Computed values

AlF$_3$ (bulk) (R-3c), etch reaction AlF3(s) + CH4(g) → AlF2(CH3)(g) + HF(g) by ωB97M-V//r2SCAN+rVV10 (remark: only r2SCAN+rVV10 has a lab check's verdict) → overall energy of reaction per atom etched 4.95 eV
Cl-covered monoclinic HfO$_2$(-111), 9.2 Cl atoms/nm², reaction Hf* + 4 Cl* + PEt3(g) → Hf vacancy + HfCl4(PEt3)(g) at a top Hf atom (originally bonded to 4 O and 3 Cl), 1.31 nm² cell by RPBE//r2SCAN+rVV10 (remark: not checked against measurements; includes the strain of a crowded layer; may include a rearrangement of the surface) → overall energy of reaction per atom etched -2.90 eV
HfF$_4$(100) carrying one additional HfF$_4$ formula unit, reaction Hf* + 4 F* + H2(g) → HfHF3(g) + HF(g) at the added Hf atom (originally bonded to 6 F), 1.52 nm² cell by RPBE//r2SCAN+rVV10 (remark: r2SCAN+rVV10 missed its lab check on which materials etch) → overall energy of reaction per atom etched 1.86 eV
HfF$_4$(100) carrying one additional HfF$_4$ formula unit, reaction Hf* + 4 F* + 3 HCl(g) → HfFCl3(g) + 3 HF(g) at the added Hf atom (originally bonded to 6 F), 1.52 nm² cell by r2SCAN+rVV10 (remark: this method missed its lab check on which materials etch) → overall energy of reaction per atom etched 2.68 eV
LaF$_3$(0001), reaction La* + 3 F* + 3 HNMe2(g) → La vacancy + La(NMe2)3(g) + 3 HF(g) at a top La atom (originally bonded to 9 F), 1.33 nm² cell by rev-vdW-DF2//r2SCAN+rVV10 (remark: r2SCAN+rVV10 missed its lab check on which materials etch) → overall energy of reaction per atom etched 9.77 eV
β-ZrF$_4$ (100) surface, reaction Zr* + 4 F* + H(Me2amd)(g) → Zr vacancy + ZrF3(Me2amd)(g) + HF(g) (Me2amd = N,N'-dimethylacetamidinate) at a top Zr atom (originally bonded to 6 F), 1.54 nm² cell by rev-vdW-DF2//r2SCAN+rVV10 (remark: r2SCAN+rVV10 missed its lab check on which materials etch) → overall energy of reaction per atom etched 2.90 eV
surface-fluorinated α-Al$_2$O$_3$(0001), 15.3 F nm⁻², reaction Al* + 3 F* + 2 Hhfac(g) → Al vacancy + AlF(hfac)2(g) + 2 HF(g) at a top Al atom (originally bonded to 3 O and 3 F), 1.37 nm² cell by HSE06-D3(BJ)//r2SCAN+rVV10 (remark: r2SCAN+rVV10 missed its lab check on which materials etch) → overall energy of reaction per atom etched 3.57 eV
fluorinated wurtzite ZnO(10-10) with 11.9 F/nm², reaction Zn* + 2 F* + 2 HI(g) → Zn vacancy + ZnI2(g) + 2 HF(g) at a top Zn atom (originally bonded to 4 F and 1 O), 1.34 nm² cell by HSE06-D3(BJ)//r2SCAN+rVV10 (remark: r2SCAN+rVV10 missed its lab check on which materials etch; the surface is metastable, as it has a lower form) → overall energy of reaction per atom etched 0.54 eV